Computed values

crystal	space group	functional	energy of formation [eV/atom]
Hf2Ir6B	Fm-3m	r2SCAN	-0.9
monoclinic C9H3Cl3N4O5	#4	r2SCAN+rVV10	-0.1
monoclinic Sc2TaWC4	#10	r2SCAN	-0.7
tetragonal Cs2AgF5	#123	r2SCAN	-2.2
trigonal CaIrAsO6	#163	r2SCAN	-1.7
hexagonal HoCuAl	#189	r2SCAN	-0.5
YPd3Ga2	P63/mmc	r2SCAN	-0.9
rhombohedral Mg6Al7	#166	r2SCAN	0.0
CaLaPt	Amm2	r2SCAN	-0.8
orthorhombic PrMgSn	#62	r2SCAN	-0.7
MoZn3	Pm-3m	r2SCAN	-0.1
monoclinic CuAuS4	#13	r2SCAN	-0.1
hexagonal Y3RhIn3Ge2	#189	r2SCAN	-0.8
Ti6Sn2S	P-62m	r2SCAN	-0.7
Na2ZnGeSe4	I-4	r2SCAN+rVV10	-0.9
tetragonal Mg3Pd4In	#139	r2SCAN	-0.7
Mn4SiSb2	I4/mcm	r2SCAN	-0.2
triclinic C17H13ClFNO3	#2	r2SCAN+rVV10	-0.2
hexagonal GdPdHg	#189	r2SCAN	-0.7
RaHg2F8	I422	r2SCAN	-2.0
orthorhombic LaPd3Ge	#63	r2SCAN	-0.8
tetragonal LaAgAl2Si	#107	r2SCAN	-0.5
tetragonal HfPd4Pt4	#139	r2SCAN	-0.5
monoclinic Ac2PaNpN6	#14	r2SCAN	-1.6
orthorhombic Ca4Ni3Zn	#25	r2SCAN	-0.1
HfGa	Cmcm	r2SCAN	-0.6
monoclinic KNaHgBr4	#11	r2SCAN+rVV10	-1.3
Ti2VAu	P42/mmc	r2SCAN	-0.3
trigonal CrAlGe	#153	r2SCAN	0.0
tetragonal Sc2CoSn2	#141	r2SCAN	-0.5
trigonal TlCuNpBr6	#163	r2SCAN+U+rVV10	-1.2
monoclinic Tl2TbTmS4	#10	r2SCAN+rVV10	-1.7